Simulation summary

compound	system	method	remark	result
amorphous InGaZnO4 of low density (5.53 g/cm³)	H atom (of a hydroxyl; nearest O at 0.996 and 1.62 Å; its O has In at 2.09 Å (which has 5 O), In at 2.14 Å (6 O), In at 2.52 Å (7 O)) at interstitial H (charge +1; as a hydroxyl; nearest metals Zn at 2.5 Å, In at 2.6 Å, In at 2.6 Å, In at 2.7 Å and Ga at 2.9 Å)	HSE06 on r²SCAN geometries	such values missed their lab check, which had only other elements; a learned potential made the glass	C_Q(²H) 0.200 MHz; electric field gradient asymmetry parameter 0.03
reconstructed hydroxylated hexagonal La2O3(0001) with OH groups after adsorption of 1.7 HF/nm²	removal of one surface atom as H2O(g), 1.20 nm² cell	rev-vdW-DF2//r²SCAN+rVV10	not checked against measurements; a rebuilt layer, which a real surface needn't reach; an upper bound	lowest-energy removal cost among the sites examined, any ligands taken off the surface 1.05 eV
CH3COOH* on bare NiAl(110)	coverage 1.08 per nm², intact	rev-vdW-DF2	the same calculation in r2SCAN+rVV10 missed its lab check; at best metastable, as a reacted form is lower in r2SCAN+rVV10	adsorption energy, defined as E(adsorbate/surface) − E(surface) − E(free adsorbate) -0.85 eV
dimerized Si(100) (2×1) with a monolayer of Cl, one on each dimer atom	N atom (bonded to 2 Si of the surface) of reacted NF3 (split into N (on Si) and 3 × F (on Si)), coverage 0.85 per nm²	r²SCAN ΔSCF on r²SCAN+rVV10 geometries	not checked against measurements; other products may be lower	E_B(N 1s) − E_B(N 1s of N bonded to 3 F in gas-phase NF3) -12.92 eV; N 1s XPS shift due to initial-state effects, relative to N with 3 bonded F neighbors in NF3 vapor -8.30 eV; N 1s final-state shift (screening part only) vs. N bonded to 3 F in NF3(g) -4.62 eV
the intermediate in the aqueous cleavage of the Si-O bond of Si(OH)3-OSi(OH)3 (a cluster model of SiO2) by NH3	3 further explicit waters, etchant at 1 mol/L, associative path; at this point: adduct	ωB97M-V/SMD//B3LYP-D4	-	Si(central)–O(leaving) Wiberg index 0.59; charge of the central Si in Knizia's intrinsic atomic orbital scheme 1.86 e; IAO-derived partial atomic charge on the O being displaced -1.04 e; WBI of the newly formed Si–N bond 0.41
CH2CH* -> CH2C* + H* on PtSi(011) with Si termination, in the b < a < c setting	-	rev-vdW-DF2	this method missed its lab check	E_a from the adsorbed reactant 2.08 eV
the reaction Si2H6* → 2 SiH3* on Rh(111) precovered with 4.0 Cl per nm²	1.01 nm² cell	optB88-vdW//rev-vdW-DF2	the same calculation in rev-vdW-DF2 missed its lab check on clean surfaces' barriers; an adsorbed state may be short-lived; the path may rise further; only an estimate, as no saddle converged; further bonds break past the saddle	transition-state energy relative to the separately adsorbed products 2.89 eV
Mg–Mg pair (neutral atoms, isolated)	lowest electronic state found, spin-unrestricted	scalar-relativistic r²SCAN	-	⟨S²⟩ at 0.1 Å 0.00; ⟨S²⟩ at 0.125 Å 0.00; ⟨S²⟩ at 0.15 Å 0.00; ⟨S²⟩ at 0.2 Å 0.00; ⟨S²⟩ at 0.25 Å 0.00; ⟨S²⟩ at 0.3 Å 0.00